Computed values

We ran r²SCAN+D3(BJ) on orthorhombic MoW$_3$S$_8$ [Imm2] (ε_[100] = -1%, uniaxial) and found that its first-shell W bond distance (max.) is 2.408 Å and its mean transverse strain ε$_{trans}$ is 0.185 %.
We ran r²SCAN+rVV10 on monoclinic NbWSe$_5$ [P2$_1$/m] ((100) in-plane biaxial strain of +2.4%) and found that its first-shell W bond distance (max.) is 2.833 Å and its (100) out-of-plane strain is -2.315 %.
We ran DFT (r2SCAN) on Nb11W [Immm] (-1.5% uniaxial strain along [010]) and found that its first-shell W bond distance (max.) is 2.849 Å and its mean transverse strain ε$_{trans}$ is 0.697 %.
When orthorhombic WMoRuCu [Pmm2] (pressurized to 7.5 GPa) is calculated with DFT (r2SCAN), the first-shell W bond distance (max.) is 2.734 Å and the relative volume change is -2.565 %.